compound	symmetry	theory	formation energy [eV atom⁻¹]
Hf2TiVO8	Imm2	r2SCAN	-3.4